First-principles data

When Mg4SiN4 (Cmcm) is calculated with DFT-r2SCAN, the magnetization M is 0.00 μ_B/atom.
We ran DFT-r2SCAN on SnZnCu6 (R-3m) and found that its magnetization M is 0.00 μ_B/atom.
When Pd14Co2S7 (Fmm2) is calculated with DFT-r2SCAN, the magnetization M is 0.00 μ_B/atom.
We ran DFT-r2SCAN on Co7Ge (C2/m) and found that its magnetization M is 1.60 μ_B/atom.
We ran r²SCAN+U on MgCoPdO3 (C2/m) and found that its magnetization M is 0.00 μ_B/atom.
When Sc2Zn3LiS6 (P3m1) is calculated with r²SCAN+rVV10 (remark: the magnetic order is undecided), the magnetization M is 0.03 μ_B/atom.
We ran DFT-r2SCAN on BiTlKF6 (P21/c) and found that its magnetization M is 0.00 μ_B/atom.
When Mo4Si (R-3c) is calculated with DFT-r2SCAN, the magnetization M is 0.00 μ_B/atom.
When WCuF8 (P63/mmc) is calculated with r²SCAN+rVV10 (remark: the magnetic order is undecided), the magnetization M is 0.00 μ_B/atom.
When InZnGeN3 (Pna21) is calculated with DFT-r2SCAN, the magnetization M is 0.00 μ_B/atom.
When In2PtSe5 (P-1) is calculated with r²SCAN+rVV10, the magnetization M is 0.00 μ_B/atom.
We ran r²SCAN+U on Ag2Fe2ZrO5 (P1) and found that its magnetization M is 0.03 μ_B/atom.